Calculations on NaCu2 intermetallic [Fd-3m] with PBEsol yield a formation energy of 0.2 eV per atom. Calculations on ZrWO5 [I4mm] with PBEsol yield a formation energy of -2.6 eV per atom. With r²SCAN, we obtain for Nb2Mo2GeSi7 [P4mm] a formation energy of -0.4 eV per atom. With LDA, we obtain for the lead manganese iron oxide Pb2MnFeO6 [P4/mmm] (remark: doubtful: it includes the strain energy of another functional's geometry) a formation energy of -1.5 eV per atom. Calculations on Pb2ZrTiO6 (PZT 50/50) [Amm2] with r²SCAN yield a formation energy of -2.6 eV per atom. Calculations on the tantalum tungsten carbide Ta3WC4 [C2/c] with LDA yield a formation energy of -0.5 eV per atom. With PBE, we obtain for ordered PbS0.5Se0.5 [R-3m] a formation energy of -0.6 eV per atom. Calculations on CdGa2Se4 (cadmium gallium selenide) [Aem2] with PBE (remark: doubtful: it includes the strain energy of another functional's geometry) yield a formation energy of -0.6 eV per atom. Calculations on C2Ge4Si5Ta [Pm] with optB88-vdW yield a formation energy of 0.3 eV per atom. With r²SCAN, we obtain for In2GaSb3 [Imm2] (remark: doubtful: it includes the strain energy of another functional's geometry) a formation energy of -0.2 eV per atom. With PBEsol, we obtain for NaBiS2 [Fdd2] a formation energy of -0.8 eV per atom. Calculations on Ge2HfMgO5 [P3m1] with rVV10 yield a formation energy of -2.1 eV per atom. Calculations on ordered W0.25Mo0.75O3 [Pm] with PBE (remark: doubtful: it includes the strain energy of another functional's geometry) yield a formation energy of -1.9 eV per atom. Calculations on antiperovskite CSc3Sn with AM05 yield a formation energy of -0.8 eV per atom. Calculations on the rubidium samarium nickel telluride RbSmNiTe3 [Cmcm] with PBE yield a formation energy of -1.1 eV per atom. Calculations on Zr2SiAs [Pmn21] with PBE+rVV10L yield a formation energy of -0.9 eV per atom.